{"formula": "O_i in a-In-Ga-O (In:Ga = 1:5)", "case": "at a site where it rests at charge 0 as a peroxide ion, with O bonded to Ga at 1.87 Å, Ga at 2.12 Å, and O bonded to Ga at 1.89 Å, Fermi level at the conduction band minimum, against ½O2", "xc": "DD-PBE0", "remark": "a learned potential made the glass; not checked against measurements, and a related check on crystals missed; one site in one model", "formation energy (charge 0) [eV]": 1.23}
{"formula": "AlCp adsorbed on Al-terminated NiAl(100)", "xc": "optB88-vdW//rev-vdW-DF2", "remark": "the same calculation in rev-vdW-DF2 missed its lab check; an adsorbate's ring lies on the surface, and has nearly left its metal", "formation energy (against AlCp(g)) [eV]": -2.61, "formation energy (against Al(s), CH4(g) and H2(g)) [eV]": 3.98}
{"formula": "Ru(CH3NC(CH3)NCH2)(Me-amd)(CO)2 adsorbed on Ru(0001) precovered with 12.6 Si per nm²", "case": "1.59 nm² cell, Me-amd: N,N'-dimethylacetamidinate", "xc": "RPBE//rev-vdW-DF2", "remark": "the same calculation in rev-vdW-DF2 missed its lab check on clean surfaces; the surface itself rearranges; the layer rearranges into a higher form than its reference, and a lower one may exist; an adsorbed state may be short-lived; the layer has a lower arrangement that the search missed; the search may have missed a lower arrangement of the layer", "formation energy (against Ru(s), CH4(g), NH3(g), H2O(g) and H2(g)) [eV]": 15.64}
{"formula": "CH3C(C)OH adsorbed on Ir(100)", "xc": "optB88-vdW//rev-vdW-DF2", "remark": "the same calculation in rev-vdW-DF2 missed its lab check", "formation energy (against CH4(g), H2O(g) and H2(g)) [eV]": 2.01}
{"formula": "H interstitial at the SiO2/Si0.75Ge0.25(110) interface (Si0.75Ge0.25 strained to Si)", "case": "0.2 Å into the Si0.75Ge0.25 from interface 1, bonded to 1 Si at charge +1, bonded to 1 Si at charge -1, Fermi level at the VBM of Si0.75Ge0.25, against H2 molecules", "xc": "DFT-r2SCAN", "remark": "one site in one model; not checked against measurements", "formation energy (charge +1) [eV]": 0.68}
{"formula": "adsorbed CCHN on Co/Si-terminated CoSi2(110)", "xc": "r2SCAN+rVV10//rev-vdW-DF2", "remark": "the same calculation in rev-vdW-DF2 missed its lab check", "formation energy (against CH4(g), NH3(g) and H2(g)) [eV]": 3.28}
{"formula": "interstitial C near the interface of SiO2 on 4H-SiC(11-20)", "case": "2.5 Å into the amorphous SiO2 from interface 2, bonded to 2 O + 1 Si at charge +2, bonded to 2 O + 1 Si at charge -2, Fermi level at the VBM of 4H-SiC, against graphite", "xc": "DFT-HSE06", "remark": "one site in one model; includes a wider rearrangement of the stack; its rebonding leaves an atom further out short of a bond; not checked against measurements", "formation energy (charge -1) [eV]": 5.81, "formation energy (charge -2) [eV]": 8.93}
{"formula": "atomic H on the (110) facet of IrAl terminated by both Al and Ir, precovered with 2.9 PF3 per square nanometre", "case": "A = 1.02 nm²", "xc": "optB88-vdW//rev-vdW-DF2", "remark": "the same calculation in rev-vdW-DF2 missed its lab check on clean surfaces", "formation energy (against H2(g)) [eV]": -0.63, "change in adsorption energy from the clean surface (positive if weaker) [eV]": -0.05}
{"formula": "Rh(C2H4)2 adsorbed on Rh(100)", "xc": "r2SCAN+rVV10//rev-vdW-DF2", "remark": "the same calculation in rev-vdW-DF2 missed its lab check", "formation energy (against Rh(s), CH4(g) and H2(g)) [eV]": 2.63}
{"formula": "Ga vacancy near the SiO2 interface on both polar faces of Al0.25Ga0.75N", "case": "3.2 Å into the Al0.25Ga0.75N from interface 1, the metal face, (0001), of Al0.25Ga0.75N against SiO2, at a site bonded to 4 N, Fermi level at the VBM of Al0.25Ga0.75N, against α-Ga", "xc": "HISS", "remark": "one site in one model; not converged with the cell's size; a hybrid's energy for a metal is a doubtful reference; not checked against measurements", "formation energy (charge -3) [eV]": 15.65}
{"formula": "adsorbed CHCHCHCHCHC on Al/Ru-terminated RuAl(110)", "xc": "r2SCAN+rVV10//rev-vdW-DF2", "remark": "the same calculation in rev-vdW-DF2 missed its lab check; the slab's lower magnetic state isn't used", "formation energy (against CH4(g) and H2(g)) [eV]": 6.00}
{"formula": "H interstitial close to the Ge(001)/GeO2 interface", "case": "interface 2, 7.7 Å into the Ge, coordinated by 2 Ge in charge state +1 and 1 Ge in charge state -1, Fermi level at the valence-band maximum of Ge, relative to the H2 molecule", "xc": "DFT-HSE06", "remark": "one site in one model; not checked against measurements", "formation energy (charge +1) [eV]": 1.25, "formation energy (charge 0) [eV]": 1.71}
{"formula": "CH3CHC adsorbed on the Al/Cu-terminated (001) surface of η2-CuAl, indexed with b < c < a", "xc": "rev-vdW-DF2", "remark": "this method missed its lab check", "formation energy (against CH4(g) and H2(g)) [eV]": 3.24}
{"formula": "F_i in a-In-Zn-O (In:Zn = 2:1)", "case": "site where it relaxes to a fluoride ion in the -1 charge state, d(F–Zn) = 2.07 Å, d(F–In) = 2.18, 2.47 Å, E_F = E_C, μ_F = ½E(F2)", "xc": "HISS", "remark": "a learned potential made the glass; not checked against measurements; one site in one model", "formation energy (charge -1) [eV]": -3.76}
{"formula": "Sn on Ga's site near the interface of amorphous SiO2 on amorphous InGaZnO4 (model 2)", "case": "2.5 Å into the amorphous InGaZnO4 from interface 1, at a site bonded to 4 O, Fermi level at the VBM of amorphous InGaZnO4, against grey Sn and α-Ga", "xc": "HISS", "remark": "one site in one model; includes a wider rearrangement of the stack; a hybrid's energy for a metal is a doubtful reference; not checked against measurements", "formation energy (charge +1) [eV]": -1.72}